Simulation summary

At the SOGGA level, the (110) surface of TaCoNiAl (space group F-43m) (6.3 Å film) shows a calculated Eg of 0.00 eV.
According to vdW-DF2, the (001) Ag1 Cu8 Pt3 surface (space group No. 12) (19.2 Å thick) has a calculated Eg of 0.00 eV.